{"compound": "RhMg₂", "space_group": "I4/mcm", "system": "Ag_{Mg} defect, 1-in-16 replacement", "method": "r2SCAN+SOC", "energy of substitution [eV]": 0.99}
{"compound": "Ga₂Pd₂ScLa(10-10)", "space_group": "P-3m1", "system": "15.4 Å thick film", "method": "HSE06 hybrid DFT", "work function Φ [eV]": 4.19}
{"compound": "Bi₂SSeI₂", "system": "Br_{I} defect (site 2 of 2) in a sheet, 1-in-12 replacement", "method": "r2SCAN+D3(BJ)", "remark": "doubtful: it includes the strain energy of another functional's geometry", "energy of substitution [eV]": -0.32}
{"compound": "CaLaPTe", "space_group": "R3m", "system": "(11-20) surface, 6.5 Å film", "method": "GGA-PBEsol", "E_vac − E_CBM [eV]": 3.14}
{"compound": "Nb5W4Al", "space_group": "P4/mmm", "system": "neutral W vacancy (14-fold site), 40-atom cell, from the pure elements", "method": "GGA-PBEsol", "defect formation energy [eV]": 2.93}
{"compound": "Zn₈Ag₂Ir(001)", "space_group": "Immm", "system": "11.3 Å thick film", "method": "OFR2", "work function Φ [eV]": 4.07}
{"compound": "Al₂Se₂Te", "space_group": "I4₁md", "system": "Bi_{Se} defect, 1-in-16 replacement", "method": "B3LYP", "theoretical widest gap in the density of states around E_F [eV]": 1.901, "theoretical ε(lowest unoccupied) − ε(highest occupied) [eV]": 1.202, "cell spin magnetic moment [Bohr magnetons]": 1, "maximum atom-resolved spin moment [Bohr magnetons]": 0.226}
{"compound": "CuCoRu₂", "space_group": "P-6m2", "system": "neutral Cu_{Co} defect, 36-atom supercell", "method": "GGA-PBEsol", "mean outward NN displacement Δr around the defect [angstrom]": 0.027, "maximum host-atom displacement [angstrom]": 0.039}
{"compound": "Zn₄AgAu₃(11-20)", "space_group": "R-3m", "system": "4.4 Å thick film", "method": "optPBE-vdW", "remark": "doubtful: it includes the strain energy of another functional's geometry", "surface energy per unit area [J/m2]": 0.69}
{"compound": "HfWO5", "space_group": "Cc", "system": "Nb substituting for W, 1 in 4", "method": "GGA-PBEsol", "energy of substitution [eV]": -0.09}
{"compound": "TaTi₃C₂As₂", "space_group": "P3m1", "system": "B_{C} defect (next to 6 Ti), 1-in-8 replacement", "method": "PET-MAD-S 1.6 (machine-learned potential)", "energy of substitution [eV]": 0.76}
{"compound": "Co₂Ir₂Ru", "space_group": "R-3m", "method": "PBEsol+DMFT", "largest persistent d-electron local moment in the paramagnet [Bohr magnetons]": 0.642, "largest unscreened (instantaneous) d-shell local moment [Bohr magnetons]": 1.617, "m*/m_band": 1.686}